DFT results

At the r²SCAN+rVV10 level, the (100) surface of MgMnSe2 (P-4m2) (ending in MgSe over MnSe, from the bulk band edges) shows an electron affinity (EA) of 3.30 eV.

According to DFT (r2SCAN), beta-Li<sub>3</sub>TaO<sub>4</sub> (010) (top layer Li<sub>3</sub>O<sub>3</sub>, then TaO, from the bulk band edges) has an electron affinity (EA) of 1.41 eV.

According to r²SCAN+rVV10, a (100) slab of cesium telluride (Cs<sub>2</sub>Te<sub>2</sub>) (Pbam, orthorhombic) (top layer Cs, then Te, from the bulk band edges) has an electron affinity (EA) of 1.01 eV.

At the DFT (r2SCAN) level, the (201) surface of TcP3 (Pnma) (ending in P over P, P and P, from the bulk band edges) shows an electron affinity (EA) of 4.77 eV.

According to DFT (r2SCAN), a (131) slab of nickel oxide (Ni<sub>5</sub>O<sub>6</sub>) (C2/m, monoclinic) (top layer O, then Ni<sub>5</sub>O<sub>4</sub>, from the bulk band edges) has an electron affinity (EA) of 4.92 eV.

At the hybrid DFT (HSE06) level, Ag<sub>2</sub>CdSiSe<sub>2</sub>S<sub>2</sub> (110) (C2, monoclinic) (top layer a half layer of Cd, then S, from the bulk band edges) shows an electron affinity (EA) of 4.26 eV.

At the DFT (r2SCAN) level, ZnSiN<sub>2</sub> (101) (I-42d, tetragonal) (top layer a half layer of N, then Zn, from the bulk band edges) shows an electron affinity (EA) of 2.50 eV.

At the r²SCAN+rVV10 level, stannite-type Cu<sub>2</sub>CdSiTe<sub>4</sub> (101) (top layer a half layer of Cd, then Te, from the bulk band edges) shows an electron affinity (EA) of 4.03 eV.